DFT results

V₇ScSr₃₂N₃₂ [No. 1] by r2SCAN -> net magnetization 0.0 μ_B/atom
ordered Mg₀.₂₅Cd₀.₅Zn₀.₂₅Te [No. 82] by DD-r²SCANH with spin-orbit coupling -> theoretical bandgap energy 2.2 eV
AlTa₃ [No. 63], (110)-oriented surface by RPBE -> E_ad of H using RPBE -0.65 eV, adsorption energy of OH calculated with the RPBE functional -1.48 eV, energy of adsorption of H minus that of OH using the Hammer–Hansen–Nørskov revised PBE (RPBE) functional 0.83 eV
In₃₂PtAs₇P₂₄ [No. 35], (100)-oriented surface by r²SCAN+rVV10 -> E_surf 0.8 J m⁻²
Co₃Ge₂Si [No. 1] by r2SCAN -> theoretical bandgap energy 0.0 eV
Ru₁₅PbC₆₄O₆₄ [No. 12] by HSE06 -> theoretical minimum vertical gap between the valence and conduction bands 1.28 eV, theoretical fundamental gap including spin–orbit effects 1.15 eV
TiGaSbO₆ [No. 102] by r2SCAN -> theoretical bandgap energy 2.1 eV
Y4Ni3Ge [Pmm2] by r2SCAN -> modulus of rigidity (G) 25 GPa, Young's modulus 68 GPa